Simulation summary

CH3C(CH3)NC(CH3)(O)O adsorbed on the Cu (111) facet by r2SCAN+rVV10//rev-vdW-DF2 (remark: the same calculation in rev-vdW-DF2 missed its lab check) => formation energy ΔE_f with respect to gaseous CH4, NH3, H2O and H2 5.77 eV
3R-MoS2 [R3m], Fe on Mo's site, with the pure elements as reservoirs by rev-vdW-DF2 with HSE06 band edges (remark: not checked against measurements) => energy of defect formation with the Fermi level at the gap centre 3.06 eV, thermodynamically stable charge state at E_F = E_VBM + E_g/2 0.00 e
Rh thermal ALD on Rh(211) with Rh(C2H4)2(acac) as precursor and N2H4 as co-reactant, doses: 10 Pa for 2 s then 100 Pa for 10 s, with 5 s purges, acac: acetylacetonate by a mean-field microkinetic model on rev-vdW-DF2 (worse than guessing on published processes) (remark: this model missed its lab check; every site acts as a step edge in the model; the model has no sink for the precursor's carbon, so any that stays limits growth; the precursor may go on decomposing, so the real window may end far lower; the film may be impure; the window has gaps) => minimum ALD-window substrate temperature (50–400 °C scanned) 250 °C
gaseous ZnHF, name: fluorohydridozinc by ωB97M-V//ωB97X-D3(BJ) => Zn 4s character of the added electron's orbital in the geometry-optimised anion 40 %, H 1s character of the added electron's orbital in the geometry-optimised anion 21 %, F 2p character of the added electron's orbital in the geometry-optimised anion 4 %, added-electron orbital character not attributable to occupied free-atom shells (geometry-optimized anion) 33 %, √⟨r²⟩ of the excess-electron orbital at the anion's equilibrium structure 2.2 Å